Calculated properties

1. orthorhombic rhodium silicide: r2SCAN density ρ 7.96 g/cm3, energy above the convex hull of competing phases -49 meV atom⁻¹, atomization energy per atom 5.89 eV/atom, density of states at the Fermi level 0.27 per eV per atom; vs observed: density = 8.071 g/cm³ (MnP type, X-ray density)